Q: What does r²SCAN give for ScRu6Ga5 [Immm]?
A: The single-crystal elastic constant C44 is 116 GPa, the single-crystal elastic constant C55 is 80.7 GPa and the single-crystal elastic constant C66 is 105 GPa.

Q: What does r2SCAN+rVV10 give for (C2H5N4)(NO3) [Cc]?
A: The single-crystal elastic constant C11 is 44.8 GPa, the single-crystal elastic constant C12 is 13.8 GPa, the single-crystal elastic constant C13 is 13.2 GPa, the single-crystal elastic constant C22 is 18.6 GPa, the single-crystal elastic constant C23 is 17.3 GPa and the single-crystal elastic constant C33 is 28.0 GPa.

Task: estimate the r²SCAN result for Au3Zn2 [Fdd2].
Answer: single-crystal elastic constant C11 168 GPa, single-crystal elastic constant C12 108 GPa, single-crystal elastic constant C13 121 GPa, single-crystal elastic constant C22 205 GPa, single-crystal elastic constant C23 111 GPa and single-crystal elastic constant C33 182 GPa

Task: estimate the r²SCAN result for Ta4In [C2/m].
Answer: single-crystal elastic constant C46 26.8 GPa

Task: estimate the r²SCAN result for Ca2ZnSi [P21/m].
Answer: single-crystal elastic constant C46 -0.6 GPa

Task: estimate the r²SCAN result for Hf2ON2 [P1].
Answer: single-crystal elastic constant C45 6.1 GPa, single-crystal elastic constant C46 0.6 GPa and single-crystal elastic constant C56 0.4 GPa

Q: What does r²SCAN give for LiSrBS3 [Pnma]?
A: The single-crystal elastic constant C11 is 77.4 GPa, the single-crystal elastic constant C12 is 20.6 GPa, the single-crystal elastic constant C13 is 26.1 GPa, the single-crystal elastic constant C22 is 72.5 GPa, the single-crystal elastic constant C23 is 17.8 GPa and the single-crystal elastic constant C33 is 65.1 GPa.

Q: What does r²SCAN give for ScFeCo2 [R-3m]?
A: The single-crystal elastic constant C11 is 209 GPa, the single-crystal elastic constant C12 is 124 GPa, the single-crystal elastic constant C13 is 95.5 GPa, the single-crystal elastic constant C33 is 270 GPa, the single-crystal elastic constant C44 is 65.0 GPa and the single-crystal elastic constant C14 is 13.4 GPa.